formula & space group & method & remark & result \\
\hline
spinel ZnGa2O4 & Fd-3m & HSE & - & theoretical E$_g$ (direct) 4.61 eV \\
Pa-3 PdAs2(100) on Fm-3m TiC(100) & - & r2SCAN+rVV10 & - & W$_{sep}$ 1.72 J m⁻²; minimum interfacial distance 1.98 Å; CPD 0.383 eV \\
K$_2$PdCl$_4$(001)/rhombohedral Al$_2$O$_3$(01$\bar{1}$2) & - & r2SCAN+rVV10 & - & W$_{sep}$ 0.355 J m⁻²; minimum interfacial distance 2.48 Å; interface dipole -2.94 eV \\
Mg(0001)/Ba$_2$OTe(001) & - & r2SCAN+rVV10 & - & minimum interfacial distance 2.98 Å; interface dipole 1.01 eV \\
Ta(110) on a baddeleyite-type HfO$_2$(001) substrate & - & r2SCAN+rVV10 & this method failed a lab check: a work of adhesion's change between two substrates & W$_{sep}$ 2.44 J m⁻²; work of adhesion W$_{ad}$ (at most 2γ_metal) 2.44 J m⁻²; θ$_c$ 98.4 ° \\
Pm-3m HfRu(110) on F-43m ScPtSb(110) & - & r2SCAN+rVV10 & - & minimum interfacial distance 2.71 Å; interface dipole 0.571 eV \\
Bi$_2$SiO$_5$(110)/ZnGeP$_2$(110), coincidence cell 3 & - & r2SCAN+rVV10 & - & W$_{sep}$ 1.15 J m⁻²; minimum interfacial distance 1.86 Å; interface dipole -1.81 eV \\
ML PtTe$_2$/Au(110) & - & r2SCAN+rVV10 with HSE06 band edges & this method failed a lab check: a barrier's change between two contacts, against spectra & E$_c$ − E$_F$ at the interface 0.733 eV; E$_F$ − E$_v$ at the interface -0.0815 eV \\